Ag impurity in the Σ27 (115)/[1-10] symmetrical tilt grain boundary of fcc Cu, substituting on the most open Cu site, one solute atom per 1.00 nm² | DFT-r2SCAN (remark: this method missed its lab check) | ΔE_seg (bulk Cu substitutional reference, negative = exothermic segregation): -0.49 eV